{"compound": "monoclinic TmMoO₄Cl", "space_group": "C2/m", "system": "conduction-band electrons", "method": "r²SCAN + spin-orbit coupling", "thermoelectric power (TEP) at 600 K with doping of 1e+18 per cubic centimetre [μV K⁻¹]": -636, "thermoelectric power (TEP) at 600 K with doping of 1e+19 per cubic centimetre [μV K⁻¹]": -439, "thermoelectric power (TEP) at 600 K with doping of 1e+20 per cubic centimetre [μV K⁻¹]": -245, "thermoelectric power (TEP) at 600 K with doping of 1e+21 per cubic centimetre [μV K⁻¹]": -84}
{"compound": "tetragonal Sr₂PtTiO₆", "space_group": "I4/m", "method": "r²SCAN + spin-orbit coupling", "remark": "The undoped crystal's own electrons and holes change the coefficient by 10 μV/K or more up to 10¹⁸ per cm³ at 900 K, and the second set's often at heavier doping and lower temperature too. Those values hang on the gap, and on giving electrons and holes the same relaxation time. r2SCAN usually makes a gap too narrow. HSE06 gives these bands a gap of 2.48 eV", "intrinsic thermopower at 600 K [μV K⁻¹]": -839, "intrinsic thermopower at 900 K [μV K⁻¹]": -595}
{"compound": "InBr2", "space_group": "Pnna", "method": "r²SCAN+rVV10", "remark": "without LO-TO splitting", "maximum zone-center phonon frequency (no LO-TO splitting) [1/cm]": 239}
{"compound": "hexagonal Co₃SnGe₂", "space_group": "P6/mmm", "method": "PBEsol + spin-orbit coupling", "ħω_ph at 50% of cumulative ρ(77 K) [meV]": 14}
{"compound": "hexagonal CoMn₃O₈", "space_group": "P6₃mc", "method": "r²SCAN+U", "u_rms of Co along c at 298 K [Å]": 0.051, "square root of the mean-square displacement (MSD) of Co along an axis normal to c at 298 K [Å]": 0.053, "u_rms of Mn along c at 298 K [Å]": 0.061, "square root of the mean-square displacement (MSD) of Mn along an axis normal to c at 298 K [Å]": 0.051, "u_rms of O along c at 298 K [Å]": 0.069, "square root of the mean-square displacement (MSD) of O along an axis normal to c at 298 K [Å]": 0.065}
{"compound": "orthorhombic MgCoPdO₄", "space_group": "Imma", "system": "temp. 600 K", "method": "r²SCAN+U", "heat-carrier mean free path (median) [nm]": 56, "median speed of heat-carrying phonons [km/s]": 3.4, "median lifetime of heat-carrying phonons [ps]": 14}
{"compound": "triclinic Gd₄Zr₃O₁₂", "space_group": "P1̄", "method": "r2SCAN meta-GGA", "Gd root mean square displacement (1D RMSD) at 298 K [Å]": 0.063, "Zr root mean square displacement (1D RMSD) at 298 K [Å]": 0.061, "O root mean square displacement (1D RMSD) at 298 K [Å]": 0.078}
{"compound": "CaAg2PdF6", "space_group": "C2/m", "system": "holes", "method": "r²SCAN + spin-orbit coupling", "remark": "The undoped crystal's own electrons and holes change the coefficient by 10 μV/K or more up to 10¹⁸ per cm³ at 900 K, and the second set's often at heavier doping and lower temperature too. Those values hang on the gap, and on giving electrons and holes the same relaxation time. r2SCAN usually makes a gap too narrow. HSE06 gives these bands a gap of 3.35 eV; The holes are so heavy that they may hop rather than move in bands, which the calculation assumes", "thermoelectric power (TEP) at 900 K with doping of 1e+18 per cubic centimetre [μV K⁻¹]": 818, "thermoelectric power (TEP) at 900 K with doping of 1e+19 per cubic centimetre [μV K⁻¹]": 633, "thermoelectric power (TEP) at 900 K with doping of 1e+20 per cubic centimetre [μV K⁻¹]": 435, "thermoelectric power (TEP) at 900 K with doping of 1e+21 per cubic centimetre [μV K⁻¹]": 233}
{"compound": "monoclinic Cd₂As₃I", "space_group": "C2/c", "system": "conduction-band electrons", "method": "r²SCAN + spin-orbit coupling", "maximum power factor per unit relaxation time (PF/τ) at 300 K [×10¹⁰ W/(m K² s)]": 5.9, "maximum power factor per unit relaxation time (PF/τ) at 600 K [×10¹⁰ W/(m K² s)]": 20, "maximum power factor per unit relaxation time (PF/τ) at 900 K [×10¹⁰ W/(m K² s)]": 36}
{"compound": "half-Heusler LaPdBi", "system": "hole carriers", "method": "r²SCAN + spin-orbit coupling", "remark": "The undoped crystal's own electrons and holes change the coefficient by 10 μV/K or more up to 10¹⁸ per cm³ at 300 K, up to 10¹⁹ at 600 K and up to 10²⁰ at 900 K, and the second set's often at heavier doping and lower temperature too. Those values, of which some even have their sign reversed, hang on the gap, and on giving electrons and holes the same relaxation time. HSE06 gives these bands a gap of 0.24 eV", "thermoelectric power (TEP) at 600 K with doping of 1e+18 per cubic centimetre [μV K⁻¹]": 27, "thermoelectric power (TEP) at 600 K with doping of 1e+19 per cubic centimetre [μV K⁻¹]": 95, "thermoelectric power (TEP) at 600 K with doping of 1e+20 per cubic centimetre [μV K⁻¹]": 108}
{"compound": "tetragonal Cu₂AlBS₄", "space_group": "I4̄", "system": "conduction-band electrons", "method": "r²SCAN + spin-orbit coupling", "thermoelectric power (TEP) at 300 K with doping of 1e+18 per cubic centimetre [μV K⁻¹]": -402, "thermoelectric power (TEP) at 300 K with doping of 1e+19 per cubic centimetre [μV K⁻¹]": -211, "thermoelectric power (TEP) at 300 K with doping of 1e+20 per cubic centimetre [μV K⁻¹]": -70, "thermoelectric power (TEP) at 300 K with doping of 1e+21 per cubic centimetre [μV K⁻¹]": -48}
{"compound": "monoclinic In₂Te₂Se", "space_group": "Cc", "system": "temp. 300 K", "method": "r²SCAN+rVV10", "κ_L along a [W/(m K)]": 2.0, "κ_ph ∥ b [W/(m K)]": 1.3, "lattice thermal conductivity along [001] [W/(m K)]": 2.1}